DD-PBE0 on HSE06 geometries gives an interstitial Au atom (Au(i)) in Ga1 N1 (charge 0, spin 1/2, about C1 symmetry, nucleus: Ga with 4 N at 1.93 to 1.96 Å, 3.46 Å from the atom with the most spin) a ⁶⁹Ga quadrupole coupling constant of 8.70 MHz and a net spin within the atom's Voronoi cell of 0.011 electrons.